Crystal, Space group, Functional, Piezoelectric d coefficient for hydrostatic loading [pC/N], Lowest principal piezoelectric d coefficient (E ∥ polar axis) [pC/N], Maximum shear piezoelectric coefficient [pC/N], Maximum thickness-shear mode (TSM) coupling k² [%]
Ba2WO5, Cmc21, r2SCAN, 21.9, -18.0, 34.6, 9.9
MgZnNBr, Pna21, r2SCAN, 11.5, -5.2, 12.4, 3.5